DFT results

Y vacancy in fergusonite YNbO4 (C2/c) was studied in r2SCAN with HSE06 band edges (remark: further charges may be stable), where its transition level above valence band (+3/+2) equals 0.55 eV, its transition level below conduction band (+3/+2) equals 4.69 eV, its transition level above valence band (+2/+1) equals 0.80 eV, its transition level below conduction band (+2/+1) equals 4.44 eV, its transition level above valence band (+1/0) equals 1.31 eV and its transition level below conduction band (+1/0) equals 3.93 eV.
Within r2SCAN with HSE06 band edges, a missing Ge atom in MgGeN₂ (Cm, #8) (crystallographic site 2a located at 0.75, 0, 0.27) (remark: further charges may be stable) is found to have an emission width at 300 K (hole capture at charge -1) of 0.61 eV.
Within HSE06, the (0 1 -1) facet of AgY₃O₆ (P-1, #2) (terminated by half a layer of AgO₂ over Y, from the bulk band edges) is found to have an electron affinity of 4.20 eV.
The (1 0 0) facet of ScYS₃ (Pnma, #62) (terminated by 2 S over Y, from the bulk band edges) was studied in HSE06, where its ionization potential equals 6.41 eV.
Within r2SCAN with HSE06 band edges, an Al self-interstitial in Al₃BC₃ (P6₃cm, #185) is found to have a transition level above valence band (0/-1) of 1.85 eV, a transition level below conduction band (0/-1) of 0.73 eV, a transition level above valence band (-1/-2) of 2.26 eV and a transition level below conduction band (-1/-2) of 0.31 eV.
Within HSE06, the (110) surface of YCu2O4 (I41/a) (ending in half a plane of Y over O, from the bulk band edges) is found to have an electron affinity of 3.73 eV.
The (10-10) facet of Cu₄Zr₃Si₂ (P-62m, #189) (terminated by half a layer of Cu over Si and, on the other side, terminated by half a layer of Cu over ZrCu₂) was studied in r2SCAN, where its mean surface energy equals 2.17 J/m² and its mean tensile surface stress averaged over directions equals 1.4 N/m.
The (10-10) facet of V₆SrO₁₁ (P6₃/mmc, #194) (terminated by SrVO₂ (out of SrVO₄) over O) was studied in r2SCAN, where its work function equals 3.56 eV.
O on the P site in In₄As₃P (Pmm2, #25) was studied in r2SCAN+rVV10 with HSE06 band edges, where its transition level above valence band (+1/0) equals 0.63 eV and its transition level below conduction band (+1/0) equals 0.00 eV.
The Ga–vacancy complex (Ga_Si–V_Si) in 4H-SiC was studied in r2SCAN (remark: Ga_Si–v_Si(0) can rearrange into a lower defect; Ga_Si–v_Si(-1) can rearrange into a lower defect; Ga_Si–v_Si can rearrange into a lower defect), where its transition level above valence band (0/-1) equals 0.43 eV.
Within HSE06, the (0 0 1) facet of TmO₂H₂Cl (P2₁/m, #11) (terminated by Cl over H, from the bulk band edges) (remark: 4f levels left out) is found to have an ionization potential of 8.28 eV.
The (1 1 -1) facet of Ag₂BaGeSeS₃ (P1, #1) (terminated by Ag over SeS, from the bulk band edges) was studied in HSE06, where its electron affinity equals 3.53 eV.
A hole trapped by its own lattice distortion in Sc₂BaTe₄ (Pnma, #62) was studied in r2SCAN+rVV10 (remark: no self-trapped carrier was found), where its trapping energy equals 0.00 eV.
Within HSE06, Cd on Ga's site next to O on P's site in zinc-blende GaP (F-43m) is found to have a binding energy (positive if they attract) (Fermi level at the valence band's top) of 1.13 eV, a binding energy (positive if they attract) (Fermi level at mid-gap) of 1.13 eV, a binding energy (positive if they attract) (Fermi level at the conduction band's bottom) of 0.22 eV and a binding energy (positive if they attract) (between neutral defects) of 2.51 eV.
Within r2SCAN on a learned potential's paths, Mg vacancy migration in wolframite-type WMgO₄ (P2/c, #13) (ion charge: 2, path: the easiest) is found to have a migration barrier of 1.63 eV.
The (010) surface of Mn2GeO4 (Pbam) (ending in O over Mn) was studied in r2SCAN+U, where its outer atoms move out from slab middle (O) equals -0.11 Å.
The (0 0 1) facet of Ta₃LiO₈ (P2₁/c, #14) (terminated by O over O, from the bulk band edges) was studied in r2SCAN, where its ionization potential equals 9.42 eV.
Within HSE06, interstitial Sn in SrSnO3 (Cmcm) (remark: further charges may be stable) is found to have a transition level above valence band (+4/+2) of 1.78 eV, a transition level below conduction band (+4/+2) of 2.35 eV, a transition level above valence band (+2/0) of 3.92 eV and a transition level below conduction band (+2/0) of 0.21 eV.
Within r2SCAN, the (1 0 0) facet of SnAl₃Pt₄Sr₂ (P-4m2, #115) (terminated by SrPt₂AlSn over SrPt₂Al₂) is found to have a work function of 3.85 eV.
Within r2SCAN, a substitutionally disordered alloy of CuAl₀.₅Fe₀.₅S₂ (I-42d, #122) is found to have a mixing energy of 7.7 meV/atom, an interaction parameter of 0.124 eV per shared site, a net spin moment of 0.00 μB/atom, a density of 3.84 g/cm³ and a volume above Vegard's law of 0.4 %.
A missing N atom in GaIn₃N₄ (Cm, #8) (crystallographic site 2a located at 0.43, 0, 0.1) was studied in HSE06 (remark: further charges may be stable), where its transition level above valence band (+1/0) equals 1.02 eV and its transition level below conduction band (+1/0) equals 0.00 eV.
Within r2SCAN+rVV10, Al and La on each other's sites in antiperovskite La3AlN (Pm-3m) (charge: 0) is found to have an energy to exchange two nearby atoms of 3.74 eV.
Within r2SCAN, the (100) surface of Ni2AlO4 (Fd-3m) (ending in Ni2O4 over Al) is found to have a work function of 5.56 eV.
Within r2SCAN, a substitutionally disordered alloy of SrNb₀.₇₅Ti₀.₂₅O₃ (Pm-3m, #221) is found to have a volume of 12.8 Å³ per atom.